DFT results

Q: What does r2SCAN+rVV10 give for Hf0.5Zr0.5O2 (polar orthorhombic Pca2₁) doped with Ga on 6.25% of the cation sublattice and charge-balanced by vacancies on 1.56% of O sites (unstressed, a single quasi-random Hf15Zr15Ga2O63 supercell, uniform P reversal in which polar and spacer layers trade places)?
A: The transition-state cell volume normalized per cation site is 33.44 Å³ and the calculated band gap Eg (at the transition state) is 4.2 eV.

Task: estimate the r2SCAN+rVV10 result for polar orthorhombic (Pca21) Hf0.5Zr0.5O2 with V on 12.5% of the cation sites and N on 6.25% of the anion sites (stress-free, one quasi-random Hf14Zr14V4O60N4 cell, uniform polarization reversal through the tetragonal structure) (remark: the tetragonal structure is distorted).
Answer: transition-state cell volume normalized per cation site 33.55 Å³ and calculated band gap Eg (at the transition state) 2.2 eV

Q: What does r2SCAN+rVV10 give for wurtzite GaN with Gd on 16.7% of the cation sites ((0001) film at +3% biaxial strain, one quasi-random Ga40Gd8N48 cell, uniform polarization reversal through the layered hexagonal structure) (remark: 4f levels left out)?
A: The transition-state cell volume normalized per cation site is 24.29 Å³, the c/a at the transition state is 1.441 and the calculated band gap Eg (at the transition state) is 1.6 eV.

Task: estimate the r2SCAN+rVV10 result for wurtzite Al0.75Sc0.25N alloyed with La at 12.5% of the cation sites (relaxed lattice parameters and positions (zero stress), one Al30Sc12La6N48 SQS, no configurational averaging).
Answer: crystal volume per cation-sublattice site 24.67 Å³, c/a ratio 1.539 and ⟨u⟩ 0.3941

Q: What does r2SCAN+rVV10 give for polar orthorhombic (Pca21) Hf0.5Zr0.5O2 with Gd on 12.5% of the cation sites, Ge on 6.25% of the cation sites and compensating vacancies on 3.12% of the O sites (stress-free, one quasi-random Hf13Zr13Gd4Ge2O62 cell)?
A: The crystal volume per cation-sublattice site is 34.25 Å³ and the mean anion polar displacement (fluorite reference) is 0.228 Å.

Q: What does r2SCAN+rVV10 give for (Mg, O)-codoped zb-AlN (Mg on 4.17% of cation sites, O on 4.17% of anion sites) (relaxed lattice parameters and positions (zero stress), one Al46Mg2N46O2 SQS, no configurational averaging)?
A: The crystal volume per cation-sublattice site is 20.93 Å³.

Task: estimate the r2SCAN+rVV10 result for hexagonal wurtzite GaN containing scandium on 33.3% of cation sites, arranged as whole columns along [0001] (Ga32Sc16N48 supercell, zero stress).
Answer: crystal volume per cation-sublattice site 24.47 Å³, c/a ratio 1.574 and ⟨u⟩ 0.3862

Q: What does r2SCAN+rVV10 give for Sc- and Ta-codoped o-Hf0.5Zr0.5O2 (Pca2₁), Sc at 3.12% and Ta at 3.12% of the cation sublattice (stress-free, single Hf15Zr15ScTaO64 special quasirandom structure, lowest-barrier path found without constraints for polarization reversal in 32 formula units)?
A: The transition-state cell volume normalized per cation site is 33.12 Å³ and the calculated band gap Eg (at the transition state) is 4.3 eV.

Task: estimate the r2SCAN+rVV10 result for wurtzite Al0.67Sc0.33N alloyed with Y at 8.33% of the cation sites ((0001) epitaxial film, +2% biaxial strain, alloy modeled by one Al28Sc16Y4N48 SQS).
Answer: crystal volume per cation-sublattice site 24.30 Å³, c/a ratio 1.437, ⟨u⟩ 0.4142 and half the trace of the in-plane stress tensor (tensile positive) 4.4 GPa

Q: What does r2SCAN+rVV10 give for iron-doped ZrO2, antipolar orthorhombic phase (Pbca), 12.5% of cation sites doped, 3.12% of oxygen sites vacant as compensation (relaxed lattice parameters and positions (zero stress), one Zr28Fe4O62 SQS, no configurational averaging)?
A: The crystal volume per cation-sublattice site is 33.23 Å³ and the total magnetization of the cell, spin only, initialized ferromagnetically is 20 μ_B.

Q: What does r2SCAN+rVV10 give for planar-constrained hexagonal h-GaN with 25% of the cations replaced by Mg and 12.5% by Ta (relaxed lattice parameters and positions (zero stress), one Ga30Mg12Ta6N48 SQS, no configurational averaging)?
A: The crystal volume per cation-sublattice site is 22.79 Å³ and the c/a ratio is 1.313.

Q: What does r2SCAN+rVV10 give for La- and Ta-codoped o-Hf0.5Zr0.5O2 (Pca2₁), La at 12.5% and Ta at 12.5% of the cation sublattice (relaxed lattice parameters and positions (zero stress), one Hf12Zr12La4Ta4O64 SQS, no configurational averaging) (remark: the polar phase is strongly distorted)?
A: The crystal volume per cation-sublattice site is 35.33 Å³ and the mean anion polar displacement (fluorite reference) is 0.171 Å.